Simulation summary

r2SCAN run on tetragonal MgMo4Ir5 [P4/mmm, tetragonal] finished: reflectivity at 450 nm = 62 %, reflectivity at 550 nm = 63 %, reflectivity at 633 nm = 63 %, reflectivity at 650 nm = 63 %
r2SCAN run on hexagonal Hf3Ir2In3 [P-62m, hexagonal] finished: ΔE_f = -0.69 eV atom⁻¹